Simulation summary

Compound & Theory & Remark & log10 of the forward rate coefficient in s⁻¹ per surface site at 200 °C, for unit coverages of the reactants & log10 of the forward rate coefficient in s⁻¹ per surface site at 300 °C, for unit coverages of the reactants & log10 of the forward rate coefficient in s⁻¹ per surface site at 400 °C, for unit coverages of the reactants & log₁₀(k_−1/s⁻¹), reverse step, per site with θ = 1 for each reacting adsorbate, T = 300 °C \\
\hline
surface reaction MoF$_{5}$* + Si* → MoF$_{4}$* + SiF* on the Si-terminated Mo$_{5}$Si$_{3}$(110) surface & harmonic transition-state theory on rev-vdW-DF2 & this method missed its lab check on barriers; a much lower path may exist & 0.2 & 2.6 & 4.2 & -4.0 \\